Calculated properties

formula, symmetry, case, theory, remark, result
"GaEt3 adsorbed on chlorinated monoclinic HfO2(-111), with 2.3 terminal Cl and 6.9 bridging Cl per nm²", -, associative (non-dissociative) adsorption at 0.76 nm⁻², ωB97M-V//r²SCAN+rVV10, not checked against measurements, binding energy to the surface (negative if bound) -0.82 eV
restructured a-Al₂O₃ with OH groups after adsorption of 7.2 HF molecules per nm², -, surface area of 1.11 nm² per cell, r²SCAN+rVV10, "a rebuilt layer, which a real surface needn't reach; one patch of a glass that a learned potential made", "q_F from Bader charge analysis, averaged over added F with 1 Al in the first coordination shell -0.87 e; d(F-Al), mean for added F bonded to 1 Al 1.701 angstrom"
polar orthorhombic (Pca21) HfO2 with V on 12.5% of the cation sites and compensating vacancies on 3.12% of the cation sites, -, "stress-free, one quasi-random Hf27V4O64 cell, single domain, axis 1 the long one and 3 along the polarization as counted from fluorite", HSE06, not checked against measurements, piezoelectric tensor element e33 -2.19 C m⁻²; piezoelectric tensor element e31 -3.12 C m⁻²; piezoelectric tensor element e32 -1.97 C m⁻²; piezoelectric tensor element e15 -0.49 C m⁻²; piezoelectric tensor element e24 0.48 C m⁻²
Al(CH₃) on Rh(111), -, -, r²SCAN+rVV10//rev-vdW-DF2, the same calculation in rev-vdW-DF2 missed its lab check; the slab's lower magnetic state isn't used, formation energy referenced to solid Al and gas-phase CH₄ and H₂ -1.39 eV
single Ru adatom on W(110) with Sn in a quarter of its top layer, -, -, PBEsol, the same calculation in r2SCAN+rVV10 missed its lab check on metal adatoms; the added element's arrangement is assumed, "adatom adsorption energy E_ads (gas-phase atom as zero, negative if bound) -6.671 eV"
gas-phase reaction TeMeEt → TeMe + Et, -, -, CCSD(T)//PBE0-D3(BJ), spin-orbit coupling is treated only roughly, DH_298 (bond dissociation enthalpy) 215.0 kJ/mol
Al2La, Fd-3m, Cl on La's site, PBEsol + defect scattering theory, not checked against measurements, Δρ0/c in the dilute limit 48.3 μΩ cm per at.%
neutral H atom interacting with a neutral F atom in vacuum, -, "lowest state found, referenced to the free atoms", scalar-relativistic ωB97M-V, not checked against measurements, E_int at R = 0.6 Å 1.601 eV; E_int at R = 0.7 Å -3.412 eV; E_int at R = 0.8 Å -5.452 eV
"Ir(111)-(2×2)-O (θ = 1/4, fcc sites)", -, "Si atom (bonded to O and 3 Ir of the surface) of reacted SiH3 (split into Si (on Ir and O), OH (with O from the slab, with no bond to the surface) and 2 × H (on Ir)), surface concentration Γ = 0.98 nm⁻²", r²SCAN+rVV10, other products may be lower, Si–O bond length to the surface 1.61 angstrom; shortest Si–Ir bond length to the surface 2.27 angstrom; distance from Si to the farthest surface Ir atom bonded to it 2.34 angstrom; vertical position with respect to the top non-H surface atom prior to adsorption 0.5 angstrom
Al₂Ti, Cmmm, "exchange of a host Al atom with a neighboring Al vacancy, 2.71 Å hop between equivalent Al 4j sites, jump vector (0.5, -0.15, 0) in fractional coordinates, a < b", RPBE, not checked against measurements, migration barrier 0.59 eV
surface decomposition of SiBrCl₂* to SiBrCl* + Cl* on the Si termination of TaSi₂(10-12), -, -, rev-vdW-DF2, not checked against measurements, "energy change of the surface reaction, each species adsorbed on its own -0.18 eV"
non-crystalline Ga-Zn oxide of metal composition Ga:Zn = 1:1, -, "Ga atom (neighbours O at 1.78, 1.84 and 1.85 Å; H at 1.67 Å; nearest metal Ga at 2.76 Å; 1.67 Å from the defect) at an O vacancy holding one H (charge +1; as H on metal; the missing O was bonded to 3 Ga; nearest metals Ga at 1.7 Å, Ga at 2.0 Å, Ga at 2.7 Å, Zn at 3.2 Å and Zn at 3.2 Å)", LAK ΔSCF on r²SCAN geometries, "not checked against measurements; a learned potential made the glass; without the cell's charged background, about 0.2 eV higher per unit of positive charge", Ga 2p core-level binding energy shift relative to the Ga average in the defect-free film 0.48 eV
reaction CH* → C* + H* on Al-terminated θ-CuAl2(001), -, -, harmonic transition-state theory on rev-vdW-DF2, this method missed its lab check on barriers, "log10(kf/s⁻¹) at 200 °C -8.6; log10(kf/s⁻¹) at 300 °C -4.7; log10(kf/s⁻¹) at 400 °C -2.0; log10 kb (s⁻¹ per site, unit coverages) at 300 °C 3.8"
amorphous In-Ga-Zn oxide (In:Ga:Zn = 2:3:1), -, "Ga atom (bonded to 5 O at 1.85 to 2.02 Å), defect-free, quenched sample 2", LAK on r²SCAN geometries, "such values missed their lab check; a learned potential made the glass; the sign means little, as η is near 1", quadrupole interaction constant C_Q of the ⁷¹Ga nucleus -17.6 MHz
non-crystalline In–Ga–Zn oxide with [In]:[Ga]:[Zn] = 2:1:1, -, "O atom (neighbours In at 2.07 Å (which has 5 O), In at 2.12 Å (6 O), In at 2.15 Å (6 O)), quenched, defect-free, sample ID 1, 1 eV broadening applied, energy calibrant: measured ZnO peak", LAK with a full core hole on r²SCAN geometries, such values missed their lab check; a learned potential made the glass, "X-ray absorption onset E_onset at the O K edge (0.25 Mb criterion) 530.77 eV; E_centroid (O K-edge XAS, 528–548 eV) 538.29 eV; 1st peak energy in O K-XANES (of 5 peaks) 532.9 eV; O K-edge NEXAFS peak energy (2nd peak out of 5) 535.1 eV; O K-edge photoabsorption peak location (no. 3 of 5) 539.6 eV; E_peak (O K-edge XAS, peak 4 of 5) 542.0 eV"
"polar orthorhombic (Pca21) HfO2 with Al on 12.5% of the cation sites and compensating vacancies on 3.12% of the O sites, with the dopants filling adjacent cation planes in turn, normal to the polar phase's b axis", -, "stress-free, Hf28Al4O62 cell, uniform polarization reversal through the tetragonal structure", HSE06 on r²SCAN+rVV10 geometries, the tetragonal structure is distorted, calculated band gap (at the transition state) 5.41 eV
Ca-doped polar orthorhombic HfO₂ (Pca2₁) with Ca on 6.25% of cation sites and charge-compensating vacancies on 3.12% of O sites, -, "unstressed, one Hf₃₀Ca₂O₆₂ SQS, uniform polarization inversion, polar → tetragonal → reversed polar", r²SCAN+rVV10, this method missed its lab check; the tetragonal structure is distorted; real films switch at far lower fields, "intrinsic coercive field from max. dE/dP along the path, forward switching 15.7 MV/cm; intrinsic coercive field for backward switching, from the steepest slope of the energy path 10.1 MV/cm"
am-InGaZnO₄, -, "O atom (bonded to 1 In, 2 Ga and 1 Zn at 1.88 to 2.29 Å), quenched structure 7, no defects", r2SCAN, such values missed their lab check; a learned potential made the glass, ¹⁷O NMR quadrupolar coupling parameter C_Q -3.03 MHz; ηQ 0.59
electron-impact cracking of C₂F₅CH=CH₂ gas to CF₃CFCHCH₂⁺ + F + 2e⁻, -, "parent molecule: 3,3,4,4,4-pentafluoro-1-butene", B2GP-PLYP-D3(BJ)//ωB97X-D3(BJ), this method's mean absolute error is over its lab check's limit, reaction threshold energy from thermochemistry at 0 K 12.77 eV
breakup of free SiCl₃(OH)⁺ into the OH⁺ fragment ion and its neutral partner SiCl₃, -, -, ωB97M-V//ωB97X-D3(BJ), not checked against measurements, energy change on dissociation at 0 K 7.35 eV
amorphous SiO₂ with 4.1 OH/nm², -, "reaction O-H* + Hf(NMe2)4 → O-Hf(NMe2)3* + HNMe2 (Hf(NMe2)4 = tetrakis(dimethylamido)hafnium) at a full inhibitor layer of tris(dimethylamino)(methyl)silane (bound by SiMe(NMe2)3 + H* → SiC5H15N2* + C2H7N; 1.4 per nm²), 1.45 nm² periodic slab, gas held at 10 Pa", transition-state theory on rev-vdW-DF2//r²SCAN+rVV10, not checked against measurements; one patch of a glass that a learned potential made; the slab has a lower form; with estimated vibrations, "log10 of the site-normalized net reaction rate in s⁻¹ at 150 °C, with competing channels neglected -4.9; log10 of the site-normalized net reaction rate in s⁻¹ at 250 °C, with competing channels neglected -5.0; log10 of the site-normalized net reaction rate in s⁻¹ at 350 °C, with competing channels neglected -5.1"
gas-phase ion-pair formation e⁻ + Ni(OMe) → Ni⁺ + OCH3⁻ + e⁻, -, -, B2GP-PLYP-D3(BJ)//ωB97X-D3(BJ), not checked against measurements; the double hybrid and the other functionals disagree; spin-contaminated; an electronic state is unsure, reaction threshold energy from thermochemistry at 0 K 8.12 eV
transition state of the gas-phase ligand exchange Al(CH3CH(CH3)O)(CH3)2 + Si2H6 → AlH(CH3)2 + CH3CH(CH3)OSiH2SiH3, -, reaction path with spin multiplicity 1, ωB97X-D3(BJ), -, bond-forming Si···O distance 1.91 angstrom; MBO(Si···O) for the bond being formed 0.53
bare Mo(110) versus α-cristobalite SiO2(101) with 4.9 NH2 per nm², -, "initial uptake of MoCl5 after the inhibitor (dimethylamino)trimethylsilane (100 Pa; a layer with a one-molecule gap in each cell wherever it stays), at 10 Pa precursor", transition-state theory on optB88-vdW//r²SCAN+rVV10 (no better than guessing on published processes), "r2SCAN+rVV10 missed its lab check on sticking probabilities; first steps on ideal surfaces, not a film's selectivity; the slab has a lower form; this approach missed its lab check on selectivity; uptake on Mo(110) may be too high", log10 of the uptake rate on Mo(110) over that on aminated cristobalite (250 °C) 0.0; log10 of the uptake rate on Mo(110) over that on aminated cristobalite (400 °C) 0.0; log10 of the uptake rate on Mo(110) over that on aminated cristobalite (550 °C) 0.1
a (111) superlattice of perovskite SrTiO3 and SrSnO3, -, "3 and 1 cation planes in turn, stress-free, space group C2/m, pseudocubic axes a ≤ b ≤ c, single domain at 0 K and fixed strain", LDA, the same calculation in r2SCAN+rVV10 missed its lab check; its symmetry isn't settled; omits the quantum motion that keeps real SrTiO3 non-polar, mean zero-frequency dielectric permittivity ε(0) 85.2; static dielectric constant perpendicular to the layers 49.6; static dielectric constant ε0 in the a direction 75.2; static permittivity εb 90.3; static permittivity εc 90.3
reaction [SbF(OH)₂(H₂O)](aq) ⇌ [SbF(OH)₃]⁻(aq) + H⁺(aq), -, -, ωB97M-V/C-PCM//B3LYP-D4 with no outer waters and a literature proton hydration energy, the same calculation in ωB97M-V/SMD missed its lab check, pKa value at 25 °C 7.1
surface decomposition of SiHF₃* to SiF₃* + H* on the Si termination of Mo₃Si(110), -, -, RPBE//rev-vdW-DF2, the top lies below the separated reactants or products, activation energy (Ea) relative to the adsorbed reactant state -0.01 eV; ETS relative to the gas-phase reactant -0.13 eV
B-O bond breaking by OH⁻(aq) in B₂O₃ modeled as a B(OH)₂-OB(OH)₂ cluster, -, "3 additional explicit H₂O, etchant at 1 mol L⁻¹, associative reaction path", DLPNO-CCSD(T)/CBS//B3LYP-D4 plus ωB97M-V/SMD solvation, this method missed its lab check; the change with temperature is unreliable, per-bond log10 TST rate (rate in s⁻¹) for 1 M etchant at T = 80 °C 6.0
"HBr/In₂O₃(111) (bixbyite phase, coverage 1.7 nm⁻², clean starting surface)", -, surface area of 1.78 nm² per cell, r²SCAN+rVV10, from a provisional projection, "baseline mean ICOHP per surviving In–O back bond, prior to modification, surface In that goes on to bond 1 added Br -3.83 eV; ICOHP_avg,after of retained In–O back bonds for surface In coordinated by 1 added Br -3.51 eV"
amorphous In-Ga-Zn oxide (In:Ga:Zn = 3:2:1), -, "O atom (neighbours Ga at 1.83 Å (which has 4 O), Ga at 1.88 Å (4 O), Ga at 1.92 Å (5 O); 2.4 Å from the defect) at an O vacancy (charge 0; the missing O was bonded to 2 In and 2 Ga; nearest metals In at 1.9 Å, Ga at 2.2 Å, In at 2.3 Å, Ga at 2.4 Å and In at 2.9 Å)", HSE06 ΔSCF on r²SCAN geometries, not checked against measurements; a learned potential made the glass, O 1s core-level binding energy shift relative to the O average in the defect-free film 0.83 eV
EtSH adsorbed on a free monolayer of WS2, -, associative (non-dissociative) adsorption at 0.72 nm⁻², r²SCAN+rVV10, -, "surface distortion energy 0.00 eV; adsorbate deformation energy 0.00 eV; interaction term of the adsorption energy, with adsorbate and surface in their deformed geometries -0.33 eV; nonlocal dispersion contribution to the adsorption energy -0.23 eV"
InP (indium phosphide), -, "indium-site ruthenium (RuIn), BTE-RTA, T = 300 K, q = +1, n_def = 1e20 cm⁻³, carrier-phonon scattering not included", PBEsol (partly with r²SCAN force constants) + T-matrix and Boltzmann transport, "the same calculation in r2SCAN missed its lab check on dopants that give free carriers; the defect's scattering is probably a little low; from a small supercell, whose images affect the defect strongly", phonon frequency f_50 at 50% of the accumulated κph 1.2 THz; MFP below which phonons contribute 50% of the lattice thermal conductivity 570 nm